Computed values

According to r²SCAN, rhombohedral CsTl(SO4)2 (R-3) has a formation energy from the elements of -1.52 eV/atom.
At the r2SCAN+rVV10 level, monoclinic Tl2MgNpS4 (P2/m) shows a formation energy from the elements of -1.28 eV/atom.
According to r²SCAN, orthorhombic Rb2BaNpO5 (Immm) has a formation energy from the elements of -2.73 eV/atom.
At the r²SCAN level, tetragonal Hf2Au3 (P4/nmm) shows a formation energy from the elements of -0.61 eV/atom.
According to r²SCAN, Sc7Au2Te2 (Imm2) has a formation energy from the elements of -0.86 eV/atom.
According to r²SCAN, CaBiO2F (P21/m) has a formation energy from the elements of -2.54 eV/atom.
According to r2SCAN+rVV10, triclinic C15H19AuClN3O (P-1) has a formation energy from the elements of -0.13 eV/atom.
According to r²SCAN, tetragonal La2Cu4InSn3 (P-4m2) has a formation energy from the elements of -0.50 eV/atom.
According to r²SCAN, orthorhombic ordered Ba0.8125Sr0.1875 (Amm2) has a formation energy from the elements of -0.06 eV/atom.
According to r²SCAN, rhombohedral KRhF6 (R-3) has a formation energy from the elements of -2.07 eV/atom.
At the r²SCAN level, orthorhombic CaNb2F11 (Ibam) shows a formation energy from the elements of -3.52 eV/atom.
According to r²SCAN, monoclinic Ca2Y3Pt2 (C2/m) has a formation energy from the elements of -0.79 eV/atom.
According to r2SCAN+rVV10, monoclinic Cu2PdF8 (C2/m) has a formation energy from the elements of -1.61 eV/atom.
At the r²SCAN level, monoclinic Tl3DySc2S6 (C2/m) shows a formation energy from the elements of -1.63 eV/atom.
According to r²SCAN, cubic TiIrCuZn (F-43m) has a formation energy from the elements of -0.45 eV/atom.
At the r²SCAN level, monoclinic PdCu2Ga8 (C2/m) shows a formation energy from the elements of -0.08 eV/atom.